Computed values

the gas-phase oxidative addition Ru(C6H6) + CH3OH → RuH(C6H6)(CH3O) / transition-state theory with Eckart tunneling on ωB97M-V//ωB97X-D3(BJ) (ωB97X-V for some structures) (remark: this method missed its lab check on rates; needs a change of spin, so may be far slower; may be far slower at low pressure) / common logarithm of the limiting high-pressure reaction probability per collision via the singlet route at 100 °C -6.3 / common logarithm of the limiting high-pressure reaction probability per collision via the singlet route at 200 °C -6.2 / common logarithm of the limiting high-pressure reaction probability per collision via the singlet route at 300 °C -6.1 / common logarithm of the limiting high-pressure reaction probability per collision via the singlet route at 400 °C -6.0
the gas-phase addition WO2Cl2 + SiH4 → WO(SiH3)(OH)Cl2 / transition-state theory with Eckart tunneling on ωB97M-V//ωB97X-D3(BJ) (remark: not checked against measurements; may be far slower at low pressure) / log10 of the reaction efficiency k/k_coll at 100 °C in the high-pressure limit -26.6 / log10 of the reaction efficiency k/k_coll at 200 °C in the high-pressure limit -21.9 / log10 of the reaction efficiency k/k_coll at 300 °C in the high-pressure limit -18.8 / log10 of the reaction efficiency k/k_coll at 400 °C in the high-pressure limit -16.5
reaction of SiH2I2 with HCOOH to form SiHI2OCHO and H2 in the gas phase / transition-state theory with Eckart tunneling on ωB97M-V//ωB97X-D3(BJ) (remark: this method missed its lab check on rates) / log10 of the reaction efficiency k/k_coll at 100 °C in the high-pressure limit -18.3 / log10 of the reaction efficiency k/k_coll at 200 °C in the high-pressure limit -15.7 / log10 of the reaction efficiency k/k_coll at 300 °C in the high-pressure limit -14.0 / log10 of the reaction efficiency k/k_coll at 400 °C in the high-pressure limit -12.8
reaction of Co(CH2CHCH2)(CO)3 with HCl to form CoCl(CO)3 and CH3CHCH2 in the gas phase / transition-state theory with Eckart tunneling on ωB97M-V//ωB97X-D3(BJ) (remark: this method missed its lab check on rates; needs a change of spin, so may be far slower) / decadic logarithm of the limiting high-pressure reaction probability per collision for the S = 1 pathway at 100 °C -11.6 / decadic logarithm of the limiting high-pressure reaction probability per collision for the S = 1 pathway at 200 °C -9.6 / decadic logarithm of the limiting high-pressure reaction probability per collision for the S = 1 pathway at 300 °C -8.2 / decadic logarithm of the limiting high-pressure reaction probability per collision for the S = 1 pathway at 400 °C -7.3
gas-phase reaction Al(CH3CH(CH3)O)(CH3)2 + cyclo[NHSiH2NHSiH2] → Al(NHSiH2NHSiH2CH3)(CH3CH(CH3)O)(CH3), second reactant: a molecular model of a silazane ring of two Si; surface modeled: silicon nitride / transition-state theory with Eckart tunneling on ωB97M-V//ωB97X-D3(BJ) (remark: not checked against measurements; a structure keeps a stray imaginary mode; overstated, as the saddle lies below the reactants) / log10 of the reaction efficiency k/k_coll at 100 °C in the high-pressure limit -4.5 / log10 of the reaction efficiency k/k_coll at 200 °C in the high-pressure limit -5.1 / log10 of the reaction efficiency k/k_coll at 300 °C in the high-pressure limit -5.5 / log10 of the reaction efficiency k/k_coll at 400 °C in the high-pressure limit -5.7
amorphous HfO2 with 6.7 OH per nm², reaction [C2H5O]* + Hf(OtBu)4 → OtBu* + [C2H5O]Hf(OtBu)3 (Hf(OtBu)4 = tetrakis(tert-butoxo)hafnium) at a full inhibitor layer of ethanol (bound by EtOH + OH* → C2H5O* + H2O; 5.9 per nm²), 1.19 nm² cell, gas at 10 Pa / transition-state theory on HSE06-D3(BJ)//r2SCAN+rVV10 (remark: not checked against measurements; from a constrained structure, not a true saddle; one patch of a glass that a learned potential made; the constraint may raise the top; with estimated vibrations) / log10 of the reactive sticking probability at 250 °C -32.5
the gas-phase reaction CH3CH2SH + Si(CH3)(OSiH3)3 → CH4 + Si(OSiH3)3(SCH2CH3), second reactant: a molecular model of a methyl; surface modeled: a low-k organosilicate / transition-state theory with Eckart tunneling on ωB97M-V//ωB97X-D3(BJ) (remark: not checked against measurements) / log10 of the reaction efficiency k/k_coll at 100 °C in the high-pressure limit -39.1 / log10 of the reaction efficiency k/k_coll at 200 °C in the high-pressure limit -32.4 / log10 of the reaction efficiency k/k_coll at 300 °C in the high-pressure limit -28.0 / log10 of the reaction efficiency k/k_coll at 400 °C in the high-pressure limit -24.8
the gas-phase reaction Hf(MeCp)2(CH3)2 + Si(NH2)4 → Hf(NHSi(NH2)3)(MeCp)(CH3)2 + MeCpH, second reactant: a molecular model of an amino group; surface modeled: silicon nitride; MeCpH: 1-methylcyclopentadiene / transition-state theory with Eckart tunneling on ωB97M-V//ωB97X-D3(BJ) (remark: not checked against measurements; another of the model's groups binds in the highest saddle, which may lie too low) / log10 of the reaction efficiency k/k_coll at 100 °C in the high-pressure limit -19.7 / log10 of the reaction efficiency k/k_coll at 200 °C in the high-pressure limit -17.1 / log10 of the reaction efficiency k/k_coll at 300 °C in the high-pressure limit -15.4 / log10 of the reaction efficiency k/k_coll at 400 °C in the high-pressure limit -14.1
AlN(0001), with NH2 on three in four of the top Al atoms and NH3 on the rest, carrying the product of N-H* + RuO4 → N-RuO3(OH)*, reaction RuO3(OH)* + H2 → (RuO3(OH)·H2)* (with its H-H bond parted), 1.00 nm² cell, gas at 10 Pa / transition-state theory on optB88-vdW//r2SCAN+rVV10 (remark: not checked against measurements; a higher saddle may lie on the way; the polar slab has an unscreened field; the reference surface relaxed to a lower form; the surface rearranged as it relaxed) / log10 of the reactive sticking probability at 250 °C -8.2
a-Si3N4 with an areal density of 4.3 per nm² for NH2 and 4.3 per nm² for NH, reaction N-H* + HfCp(NMe2)3 → N-Hf(C5H5)(NMe2)2* + HNMe2 (HfCp(NMe2)3 = (cyclopentadienyl)tris(dimethylamido)hafnium) at a full inhibitor layer of methanesulfonic acid (bound by MeSO3H + NH2* → CH3SO3* + NH3; 3.4 per nm²), less one molecule per cell,, 1.16 nm² cell, gas at 10 Pa / transition-state theory on r2SCAN+rVV10 (remark: not checked against measurements; its edge-sharing tetrahedra may be unusually reactive; no saddle was found; one patch of a glass that a learned potential made; the products lie above the transition state; the slab has a lower form; with estimated vibrations) / log10 of the reactive sticking probability at 250 °C -18.9
amorphous WO3 with 4.1 × 10¹⁴ OH/cm² (model of W native oxide), reaction Mo(C6H6)2 → Mo(C6H6)* + C6H6, 1.46 nm² cell, gas at 10 Pa / transition-state theory on r2SCAN+rVV10 (remark: this method missed its lab check on sticking probabilities; a lower path may exist; a structure isn't fully relaxed; an upper limit; from a constrained structure, not a true saddle; may be too low, as electrons probably enter the slab's coarsely sampled conduction band; one patch of a glass that a learned potential made; with estimated vibrations) / log10 of the reactive sticking probability at 250 °C -3.0
gas-phase reaction MoOF4 + Si(NH2)(OSiH3)3 → Mo(OSi(OSiH3)3)(NH2)F4, second reactant: a molecular model of an amino group on oxide; surface modeled: silicon oxynitride / transition-state theory with Eckart tunneling on ωB97M-V//ωB97X-D3(BJ) (remark: not checked against measurements) / log10 of the reaction efficiency k/k_coll at 100 °C in the high-pressure limit -19.8 / log10 of the reaction efficiency k/k_coll at 200 °C in the high-pressure limit -17.2 / log10 of the reaction efficiency k/k_coll at 300 °C in the high-pressure limit -15.4 / log10 of the reaction efficiency k/k_coll at 400 °C in the high-pressure limit -14.1
NH3 oxidative addition at the (acac)Ir fragment to form (acac)IrH(NH2) in the gas phase, acac: acetylacetonate / transition-state theory with Eckart tunneling on ωB97M-V//ωB97X-D3(BJ) (remark: this method missed its lab check on rates; in ωB97M-V at 300 °C it's limited by collisions, so only an upper bound; overstated, as the saddle lies below the reactants; may be far slower at low pressure) / log10 of the reaction efficiency k/k_coll at 100 °C in the high-pressure limit 0.0 / log10 of the reaction efficiency k/k_coll at 200 °C in the high-pressure limit 0.0 / log10 of the reaction efficiency k/k_coll at 300 °C in the high-pressure limit 0.0 / log10 of the reaction efficiency k/k_coll at 400 °C in the high-pressure limit 0.0
pristine Pt(111), reaction H2 → H* + H*, 1.07 nm² cell, gas at 10 Pa / transition-state theory on rev-vdW-DF2//r2SCAN+rVV10 (remark: r2SCAN+rVV10 missed its lab check on barriers; its electronic state is in doubt; no saddle was found) / log10 of the reactive sticking probability at 250 °C 0.0
bare Mo(110), reaction MoO2(acac)2 → C10H13MoO6* + H* (by C-H scission; MoO2(acac)2 = bis(acetylacetonato)dioxomolybdenum) at a full inhibitor layer of bis(dimethylamino)dimethylsilane (bound by SiMe2(NMe2)2 → SiC6H17N2* + ½ H2; 2.0 per nm²), 1.54 nm² cell, gas at 10 Pa / transition-state theory on rev-vdW-DF2//r2SCAN+rVV10 (remark: not checked against measurements; the inhibitors move aside, over an unknown barrier; with estimated vibrations) / log10 of the reactive sticking probability at 250 °C -7.8
amorphous MoO3 with 4.1 OH per nm² (a model of molybdenum's native oxide), reaction O-H* + Hf(OtBu)4 → O-Hf(OtBu)3* + tBuOH (Hf(OtBu)4 = tetrakis(tert-butoxo)hafnium), 1.46 nm² cell, gas at 10 Pa / transition-state theory on HSE06-D3(BJ)//r2SCAN+rVV10 (remark: r2SCAN+rVV10 missed its lab check on sticking probabilities; an upper limit; no saddle was found; one patch of a glass that a learned potential made; with estimated vibrations) / log10 of the reactive sticking probability at 250 °C 0.0
a-Al2O3 with an OH site density of 7.2 sites/nm², reaction O-H* + MoOF4 → O-MoOF3* + HF at a full inhibitor layer of bis(dimethylamino)dimethylsilane (bound by SiMe2(NMe2)2 + H* → SiC4H12N* + C2H7N; 1.8 per nm²), less one molecule per cell,, 1.11 nm² cell, gas at 10 Pa / transition-state theory on rev-vdW-DF2//r2SCAN+rVV10 (remark: not checked against measurements; its electronic state is in doubt; one patch of a glass that a learned potential made; the slab has a lower form; with estimated vibrations) / log10 of the reactive sticking probability at 400 °C -0.1
bare W(110), reaction Mo(MeCp)(CO)2(NO) → O* + C8H7MoNO2* (Mo(MeCp)(CO)2(NO) = dicarbonyl(methylcyclopentadienyl)(nitrosyl)molybdenum) at a full inhibitor layer of butanethiol (bound by BuSH → C4H9* + S* + ½ H2; 2.7 per nm²), less one molecule per cell,, 1.48 nm² cell, gas at 10 Pa / transition-state theory on r2SCAN+rVV10 (remark: not checked against measurements; an upper limit; with estimated vibrations) / log10 of the reactive sticking probability at 250 °C 0.0
homogeneous gas reaction in which NiCl2 oxidatively adds NH3 to afford NiH(NH2)Cl2 / transition-state theory with Eckart tunneling on ωB97M-V//ωB97X-D3(BJ) (ωB97X-V for some structures) (remark: this method missed its lab check on rates; needs a change of spin, so may be far slower; may be far slower at low pressure; the pair may be trapped as a complex) / common logarithm of the limiting high-pressure reaction probability per collision via the singlet route at 100 °C -34.7 / common logarithm of the limiting high-pressure reaction probability per collision via the singlet route at 200 °C -28.2 / common logarithm of the limiting high-pressure reaction probability per collision via the singlet route at 300 °C -23.8 / common logarithm of the limiting high-pressure reaction probability per collision via the singlet route at 400 °C -20.8
abstraction IrCl(CO)3(g) + H(g) → Ir(CO)3(g) + HCl(g) / transition-state theory with Eckart tunneling on ωB97M-V//ωB97X-D3(BJ) (remark: not checked against measurements; overstated, as the saddle lies below the reactants; strong spin-orbit coupling is left out) / log10 of the reaction efficiency k/k_coll at 100 °C in the high-pressure limit 0.0 / log10 of the reaction efficiency k/k_coll at 200 °C in the high-pressure limit -0.1 / log10 of the reaction efficiency k/k_coll at 300 °C in the high-pressure limit -0.3 / log10 of the reaction efficiency k/k_coll at 400 °C in the high-pressure limit -0.5
a-Ta2O5 with an OH site density of 4.7 sites/nm², reaction O-H* + Ru(EtCp)2 → O-Ru(EtCp)* + EtCpH (Ru(EtCp)2 = bis(ethylcyclopentadienyl)ruthenium) at a full inhibitor layer of acetic acid (bound by AcOH + OH* → C2H3O2* + H2O; 3.9 per nm²), less one molecule per cell,, 1.27 nm² cell, gas at 10 Pa / transition-state theory on optB88-vdW//r2SCAN+rVV10 (remark: not checked against measurements; no saddle was found; one patch of a glass that a learned potential made; the products lie above the transition state; the slab has a lower form; with estimated vibrations) / log10 of the reactive sticking probability at 250 °C -10.2
gas-phase reaction MoOCl4 + cyclo[OSiH2OSiH2] → MoO(OSiH2OSiH2Cl)Cl3, second reactant: a molecular model of a siloxane ring of two Si; surface modeled: silica / transition-state theory with Eckart tunneling on ωB97M-V//ωB97X-D3(BJ) (remark: not checked against measurements; overstated, as the saddle lies below the reactants) / log10 of the reaction efficiency k/k_coll at 100 °C in the high-pressure limit -1.6 / log10 of the reaction efficiency k/k_coll at 200 °C in the high-pressure limit -2.3 / log10 of the reaction efficiency k/k_coll at 300 °C in the high-pressure limit -2.8 / log10 of the reaction efficiency k/k_coll at 400 °C in the high-pressure limit -3.1
the gas-phase reaction Hf(CH3O)3Cp + SiF(OH)(OSiH3)2 → Hf(OSiF(OSiH3)2)(CH3O)3 + CpH, second reactant: a molecular model of a silanol beside a fluoride; surface modeled: silica / transition-state theory with Eckart tunneling on ωB97M-V//ωB97X-D3(BJ) (remark: not checked against measurements) / log10 of the reaction efficiency k/k_coll at 100 °C in the high-pressure limit -12.1 / log10 of the reaction efficiency k/k_coll at 200 °C in the high-pressure limit -11.6 / log10 of the reaction efficiency k/k_coll at 300 °C in the high-pressure limit -11.1 / log10 of the reaction efficiency k/k_coll at 400 °C in the high-pressure limit -10.8
amorphous SiO2 with 4.1 OH per nm², reaction [C4H10O3P]* + Ru(chd)(CO)3 → [C4H10O3P]Ru(chd)(CO)2* + CO (Ru(chd)(CO)3 = tricarbonyl(1,3-cyclohexadiene)ruthenium) at a full inhibitor layer of butylphosphonic acid (bound by BuPO3H2 + OH* → PC4H10O3* + H2O; 3.4 per nm²), less one molecule per cell,, 1.45 nm² cell, gas at 10 Pa / transition-state theory on rev-vdW-DF2//r2SCAN+rVV10 (remark: not checked against measurements; no saddle was found; one patch of a glass that a learned potential made; the products lie above the transition state; the slab has a lower form; with estimated vibrations) / log10 of the reactive sticking probability at 250 °C -11.8